Computed values

Within rVV10, Lu2N (R-3m) is found to have a DOS within ~0.2 eV of E_F of 0.617 states/eV per atom and an average band velocity magnitude at E_F of 3.729 10⁵ m/s.
Within r2SCAN+rVV10, Zr2VSi2Ge (Cmmm) is found to have a DOS within ~0.2 eV of E_F of 0.631 states/eV per atom, a spin polarization near the Fermi level of 23.88 % and a maximum local spin moment of 0.876 μB.